First-principles data

We ran r2SCAN+rVV10 on planar-constrained hexagonal h-GaN with 16.7% of the cations replaced by In (epitaxially strained to the (0001) plane of the wurtzite phase at +2% biaxial strain, single Ga₄₀In₈N₄₈ SQS) and found that its average Bader charge of Ga is 1.69 e, its average Bader charge of In is 1.65 e and its average Bader charge of N is -1.68 e.
We ran r²SCAN on O bound to the N vacancy in tetragonal Nb₄N₃ (I4/mmm, #139) (most stable of the nonequivalent N vacancy sites, O neighboring 6 Nb) and found that its partial charge on oxygen from Bader analysis is -1.44 e and its Bader atomic volume of oxygen is 9.8 Å^3.
We ran LAK on r2SCAN geometries on Fd-3m Si with [Zn_Si] = 1.5×10²¹ cm⁻³ (3.12% of lattice sites) (periodic dopants in charge state q = 0, undoped lattice parameters from r2SCAN, w/o SOC) (remark: the same calculation in HSE06 missed its lab check) and found that its calculated bandgap shift upon doping, measured between the host-like band edges is -0.311 eV.
We ran r2SCAN with half a core hole on an O atom (neighbours Zn at 1.93 Å (which has 3 O), Zn at 2.01 Å (4 O), In at 2.18 Å (6 O), In at 2.20 Å (5 O); 2.59 Å from the defect) at an O vacancy (charge +2; the missing O was bonded to 3 In and 1 Zn; nearest metals In at 2.2 Å, Zn at 2.2 Å, In at 2.5 Å, In at 2.5 Å and Zn at 3.2 Å) in a-In-Zn-O (cation ratio In:Zn = 1:2) (broadened by 1 eV, energy scale aligned to the experimental peak of ZnO) (remark: not checked against measurements; a learned potential made the glass; includes a lasting rearrangement of the glass) and found that its oxygen K-edge photoabsorption cross section at peak 1 of 2 is 0.98 Mb and its O K-edge XANES peak height (absolute cross section, 2nd of 2 peaks) is 0.99 Mb.
When an isolated Re adatom on Rh(110) is calculated with GGA-PBEsol (remark: the adatom is metastable, as it's lower once it enters or rearranges the surface), the nearest-neighbor Rh distance at the lowest-energy site is 2.42 Å, the had at the global-minimum site (zero at the clean surface's outermost atom) is 1.12 Å, the q_Bader at the most stable adsorption site is 0.37 e and the unsigned Hirshfeld spin moment of the adatom in its ground-state adsorption site is 0.00 μB.
When the surface reaction H₂O* + I* → HI* + OH* on ScSi(010) (setting c < a < b) with a mixed Sc/Si surface termination is calculated with RPBE//rev-vdW-DF2 (remark: not checked against measurements), the energy of reaction with all species adsorbed separately is 1.20 eV.
We ran binary-encounter-Bethe (BEB) theory on G0W0 levels//ωB97X-D3(BJ) on gaseous SiCl2(NCMe) (name: (acetonitrile)dichlorosilicon) (remark: not checked against measurements) and found that its incident electron energy at maximum ionization cross section is 66 eV.
We ran r2SCAN+rVV10 on the reaction B2H6 → H* + B2H5* (dissociative adsorption) on uncovered Pt(111) surface (surface cell area 1.07 nm²) (remark: not checked against measurements; its electronic state is in doubt; other bonds change too) and found that its product energy referenced to the separated reactants is -2.17 eV.
We ran r2SCAN + spin-orbit coupling on orthorhombic BePd₃ (Cmcm, #63) (remark: not checked against measurements) and found that its ballistic conductance per unit area across the (001) plane is 0.529 ×10¹⁵ S/m², its ballistic conductance per unit area across the (100) plane is 0.736 ×10¹⁵ S/m², its ballistic conductance per unit area across the (010) plane is 0.561 ×10¹⁵ S/m², its ballistic conductance per unit area across the (110) plane is 0.712 ×10¹⁵ S/m², its ballistic conductance per unit area across the (101) plane is 0.700 ×10¹⁵ S/m² and its ballistic conductance per unit area across the (011) plane is 0.525 ×10¹⁵ S/m².
When an O atom (neighbours In at 2.14 Å (which has 5 O), In at 2.19 Å (5 O), In at 2.31 Å (4 O), In at 2.54 Å (6 O); 2.1 Å from the defect) at an O vacancy (charge 0; the missing O was bonded to 3 In; nearest metals In at 1.9 Å, In at 2.0 Å, In at 2.5 Å, Zn at 3.0 Å and Zn at 3.1 Å) in a-In-Zn-O (cation ratio In:Zn = 2:1) (broadened by 1 eV, energy scale aligned to the experimental peak of ZnO) is calculated with r2SCAN with half a core hole (remark: such values missed their lab check; a learned potential made the glass), the photon energy at which the O K-edge absorption cross section first reaches 0.25 Mb is 530.59 eV, the centre of gravity of the oxygen K-edge X-ray absorption spectrum over 528–548 eV is 537.75 eV, the position of the 1st of 3 absorption peaks at the O K edge is 533.4 eV, the energy position of oxygen K-edge XANES peak 2 of 3 is 537.3 eV and the energy of the 3rd of 3 absorption maxima at the oxygen K edge is 543.5 eV.
We ran r2SCAN on PBEsol geometries on Ti₃₆Si₅₄N₁₀ (amorphous) (generated by melt quenching) (remark: a learned potential made the glass) and found that its approximate Ti contribution to the projected density of states at the Fermi level is 83 %, its approximate Si contribution to the projected density of states at the Fermi level is 15 % and its approximate N contribution to the projected density of states at the Fermi level is 2 %.
When the reaction Co(NMe2)2* → Co vacancy + Co(NMe2)2(g) at a top Co atom (originally bonded to 5 Cl) on CoCl₂ (101̄4) (surface unit cell of 1.49 nm²) is calculated with RPBE//r2SCAN+rVV10 (remark: not checked against measurements; its electronic state is in doubt), the ΔE_des of the etch product is 0.69 eV.
We ran r²SCAN on beryllium diffusing interstitially in hexagonal WC (P6̄m2, #187) and found that its Bader charge of Be in the lowest-energy configuration is 1.44 e, its magnetic moment of Be in the lowest-energy state is 0 μB, its relaxation volume Ω_rel of the lowest-energy state is 5.5 Å^3 and its closest Be-C contact in the lowest-energy structure is 1.72 Å.
When a Ga atom (bonded to 4 O; 3.42 Å from the defect) at an O vacancy holding one H (charge +1; as H on metal; the missing O was bonded to 1 In and 2 Zn; nearest metals Zn at 1.9 Å, Zn at 2.0 Å, In at 2.1 Å, In at 3.3 Å and Ga at 3.4 Å) in amorphous In-Ga-Zn-O (In:Ga:Zn = 3:1:2) is calculated with r²SCAN (remark: not checked against measurements; a learned potential made the glass; without the cell's charged background, about 0.2 eV higher per unit of positive charge; with the core hole its sign may differ), the Ga 1s BE shift (initial state only) vs. mean Ga BE of the defect-free film is 0.35 eV and the initial-state ΔBE(Ga 1s) vs. the same atom without the defect is 0.07 eV.
We ran r2SCAN+rVV10 on the reaction O(surface) + 2 HF(g) → 2 F(surface) + H2O(g) on hexagonal La₂O₃(0001), originally bare, after O-to-F substitution of 1.7 O per nm² at 2 F per replaced O (surface unit cell of 1.20 nm²) (remark: not checked against measurements) and found that its average reaction energy from zero to this coverage is -2.67 eV and its average reaction energy from 0.8 per nm² to this coverage is -2.88 eV.
When the reaction Co(EtCp)2* → Co(EtCp)* + (EtCp)* on Si-terminated CoSi2(111) precovered with 4.7 I per nm² (1.49 nm² surface supercell) is calculated with rev-vdW-DF2 (remark: this method missed its lab check on clean surfaces' barriers; DFT didn't follow the whole path), the ETS − E(gas-phase reactant) is 0.88 eV.
We ran r²SCAN on interstitial Li at the core of the pure-edge Lomer dislocation with Ga core atoms in cubic GaP (F4̄3m, #216) (Burgers vector 1/2⟨110⟩, line along ⟨110⟩, glide plane (001), core structure: 5/7 ring, one defect per 15.4 Å of line) (remark: the crystal between the cell's cores is strongly sheared) and found that its shortest interatomic distance to Li at the core in charge state +1 is 2.62 Å, its Löwdin Q(Li), core site, charge state +1 is 0.76 e, its distance of the lowest-energy site from the dislocation core centre, charge state +1 is 0.7 Å and its Voronoi excess volume, before segregation, of its most favourable core site at charge +1 is 10.1 %.
When the aqueous cleavage of the In-O bond of In(OH)2(H2O)-OZn(OH)(H2O)2 (a cluster model of an oxide of In, Ga, Zn or Sn, such as IGZO or ITO) by acid hydrolysis with H3O⁺ (3 extra explicit H2O, [etchant] = 1 M, hydrolysis pathway) is calculated with LC-ωPBE-D3(BJ)/SMD//B3LYP-D4 (remark: this method missed its lab check; the change with temperature is unreliable; the metal has fewer neighbors than in many solids, so may react far more easily than its film; the metal may hold too few waters; ωB97M-V's barriers on metals are below measured ones; forms with a further bridge, which can be much lower, were left out), the base-10 logarithm of the per-bond Eyring rate in s⁻¹ at 80 °C and an etchant concentration of 1 mol L⁻¹ is 7.6 and the base-10 logarithm of the per-bond Eyring rate in s⁻¹ at 160 °C and an etchant concentration of 1 mol L⁻¹ is 8.4.
When the gas-phase abstraction RuF5 + GeH3 → RuF4 + GeH3F is calculated with ωB97X-D3(BJ), the internuclear separation of the reacting Ru–F bond in the first reactant is 1.83 Å, the first-reactant Mayer bond order for the Ru–F bond that undergoes reaction is 0.89 and the Hirshfeld partial charge on the Ru atom of the first reactant is 1.02 e.
We ran r²SCAN on a Si dangling bond (backed by one Ge, one O and one Si) with P in place of the Si near the interface of SiO2 on Si0.5Ge0.5(001) strained to Si (0.7 Å into the Si0.5Ge0.5 from interface 2) (remark: one site in one model; shallow levels aren't counted) and found that its stable charge state for EF from EV to EC in Si₀.₅Ge₀.₅ is 0.00 e.
We ran PBE0-D3(BJ)//ωB97X-D3(BJ) on the gas-phase ion-pair formation e⁻ + SiBr(NMe2)3 → SiBr(NMe2)2⁻ + NMe2⁺ (rearranged) + e⁻ (remark: not checked against measurements) and found that its thermochemical onset at 0 K is 8.19 eV.
When a Zn atom (bonded to 4 O; to 5 O without the defect; 2.60 Å from the defect) at interstitial H (charge +1; as a hydroxyl; nearest metals In at 2.5 Å, In at 2.6 Å, Zn at 2.6 Å, In at 2.7 Å and Zn at 2.7 Å) in amorphous In-Ga-Zn-O (In:Ga:Zn = 5:1:3) is calculated with HSE06 on r2SCAN geometries (remark: such values missed their lab check; a learned potential made the glass), the ⁶⁷Zn quadrupole coupling constant (C_Q) is 12.6 MHz.
When Al(N(CH3)2)3 adsorbed on Al/Ni-terminated NiAl(110) precovered with 12.2 Al per nm² (1.64 nm² surface supercell) is calculated with rev-vdW-DF2, the work function change upon adsorption, ΔΦ is -0.70 eV and the ω_max of the adsorbate (harmonic) is 3012 cm^-1.
We ran RPBE//r2SCAN+rVV10 on the etch step (*N)2SiF2 + HF(g) + HF(g) → (*N)SiF3 + *NH + HF(g) (HF breaking the Si-N back bond, with a second HF as the proton's relay; once the site has reacted with 1 HF; the site also has a dative bond to *NH2) on β-Si₃N₄(0001) surface with 6.0 NH₂ and 6.0 NH groups per nm² (surface unit cell of 1.50 nm²) (remark: r2SCAN+rVV10 missed its lab check on barriers; a barrierless path may exist; a higher saddle may lie on the way; a lower path may exist; the saddle covers only a later part of the step) and found that its Ea from the adsorbed state is 1.68 eV and its ETS relative to the separated reactants is 0.68 eV.
We ran RPBE//r2SCAN+rVV10 on the removal of one surface atom as MoBr2(g) on initially clean Mo(100) after adsorption of 15.2 Br atoms per nm² (surface unit cell of 0.79 nm²) (remark: not checked against measurements; a rebuilt layer, which a real surface needn't reach; an upper bound; its electronic state is in doubt; r2SCAN+rVV10's magnetism here may be an artefact) and found that its ΔE_removal at the most favorable site found, with any ligands drawn from the surface is 2.51 eV.
When interstitial oxygen in amorphous indium gallium zinc oxide (In:Ga:Zn = 1:4:1) (site in which it sits as a peroxide ion with charge 0, one O having Ga neighbours at 1.92, 1.95 Å and the other Ga at 2.03 Å plus Zn at 2.06 Å, Fermi level at E_CBM, μ_O = ½E_tot(O₂)) is calculated with HISS (remark: a learned potential made the glass; not checked against measurements, and a related check on crystals missed; a single hole may be bound too weakly; one site in one model; includes a lasting rearrangement of the glass), the formation energy in charge state -1 is -0.59 eV.
When the reactant complex of the gas-phase ligand exchange GaF3 + Si(CH3)3(N(CH3)2) → Ga(N(CH3)2)F2 + SiF(CH3)3 (total electron spin 0) is calculated with ωB97M-V//ωB97X-D3(BJ) (remark: not checked against measurements), the 298 K enthalpy referenced to the isolated reactants is -182.6 kJ/mol.
We ran r2SCAN+rVV10 on perovskite SrZrO3 with 1 Ca for Zr and 1 O vacancy in 8 formula units (lowest arrangement found, stress-free, space group P1, pseudocubic axes a ≤ b ≤ c) (remark: not checked against measurements; the cell is polar, so this may be a frozen ferroelectric's response; includes local shifts around the defects) and found that its ionic contribution to the polarization based on formal charges is 4.9 μC cm⁻².
We ran r2SCAN ΔSCF on r2SCAN+rVV10 geometries on a surface F atom (bonded to 2 Hf; 0.3 Å below the adsorbate-free surface's top heavy atom; one of 2 alike) beside intact adsorbed TaCl5 on fluorinated monoclinic HfO2(-111), with 18.3 F per nm² (coverage 0.76 per nm²) (remark: its lab check passed, but had no case like this; the surface is metastable, as it has a lower form; partly dissociated, with a bond stretched by over 18%; a bond of the surface opens) and found that its F 1s BE (vs. E_vac of the adsorbate-free surface, one-point calibration to experiment) is 692.14 eV.
When a K_Si center in orthorhombic ZrSi₂ (Cmcm, #63) (lowest-energy inequivalent site) is calculated with optB86b-vdW on r2SCAN geometries (remark: not checked against measurements), the defect formation energy of dissolved K, chemical potentials fixed by bulk K and bulk Si is 3.99 eV.
We ran r2SCAN+rVV10 on a C atom (in C2H6Ga; bonded to 3 H and Ga; one of 2 alike) of reacted GaMe3 (split into C2H6Ga (on C) and CH3 (on Si)) on bare 4H-SiC(11-20) (coverage 0.93 per nm²) (remark: other products may be lower) and found that its shortest C–H bond is 1.09 Å, its largest bond length d(C–H) is 1.10 Å, its bond distance R(C–Ga) is 1.97 Å and its height relative to the topmost heavy atom of the surface before adsorption is 2.4 Å.
We ran RPBE ΔSCF on r2SCAN+rVV10 geometries on a C atom (in a molecule with no bond to the surface; bonded to 2 H, O and C) of intact adsorbed SiMe3(OEt) on (2×2)-O_hcp/Ru(0001) at θ_O = 0.25 (0.99 nm⁻² coverage) (remark: not checked against measurements) and found that its core-level C 1s binding-energy shift (relative to C bonded to 2 H, O and C in gaseous SiMe3(OEt), after adding the adsorbate-free surface's work function) is -0.61 eV.